Nb2CSb MAX phase, (11-20) face, slab thickness = 5.0 Å
functional: DFT-r2SCAN
density of states within about 0.2 eV of the Fermi level: 0.689 states/eV per atom

TaW (Cmmm), (010) surface, 9.2 Å film
functional: DFT-PBE
density of states within about 0.2 eV of the Fermi level: 0.826 states/eV per atom

Zr2CN (P4/mmm)
functional: r2SCAN+SOC
density of states within about 0.2 eV of the Fermi level: 0.231 states/eV per atom
mean Fermi velocity: 8.593 10⁵ m/s

D022 titanium trialuminide
functional: DFT (LDA)
density of states within about 0.2 eV of the Fermi level: 0.425 states/eV per atom
mean Fermi velocity: 4.638 10⁵ m/s

cubic tantalum(IV) carbide, (1 1 0) face, slab thickness = 7.8 Å
functional: r2SCAN+D3(BJ)
remark: doubtful: the k-mesh, or the interpolation on it, may be too coarse
density of states within about 0.2 eV of the Fermi level: 0.388 states/eV per atom

TiSi (titanium monosilicide) (Cmmm)
functional: DFT-PBE
density of states within about 0.2 eV of the Fermi level: 0.536 states/eV per atom

CsCl-type ruthenium monoaluminide, (1 1 0) face, slab thickness = 8.4 Å
functional: DFT (LDA)
density of states within about 0.2 eV of the Fermi level: 0.848 states/eV per atom

InAlNSb (P3m1)
functional: DFT-PBE
density of states within about 0.2 eV of the Fermi level: 0.222 states/eV per atom

RuPt (P-6m2), (11-20) face, slab thickness = 6.8 Å
functional: r2SCAN+rVV10
density of states within about 0.2 eV of the Fermi level: 1.433 states/eV per atom

CGeSi4 (Imm2), (100) surface, 5.4 Å film
functional: DFT-PBE
density of states within about 0.2 eV of the Fermi level: 0.520 states/eV per atom

CuGaSTe (Pm), two-dimensional structure, 2 ML
functional: DFT (LDA)
density of states within about 0.2 eV of the Fermi level: 0.472 states/eV per atom

ordered Zr0.5Ti0.5Si (Pmn21)
functional: DFT (LDA)
density of states within about 0.2 eV of the Fermi level: 0.287 states/eV per atom

L10 NiFe, (1 1 0) face, slab thickness = 7.0 Å
functional: DFT-r2SCAN
density of states within about 0.2 eV of the Fermi level: 0.896 states/eV per atom
spin polarisation near the Fermi level: -70.24 %
largest spin moment on one atom: 3.152 μB

delta′-niobium(III) nitride (P63/mmc), (10-10) face, slab thickness = 5.1 Å
functional: DFT-PBEsol
density of states within about 0.2 eV of the Fermi level: 0.796 states/eV per atom

ZrVSi (P4/nmm)
functional: DFT (LDA)
density of states within about 0.2 eV of the Fermi level: 0.506 states/eV per atom

In2SbBi (P21/m), (0 1 0) face, slab thickness = 9.7 Å
functional: SCAN
remark: doubtful
density of states within about 0.2 eV of the Fermi level: 0.320 states/eV per atom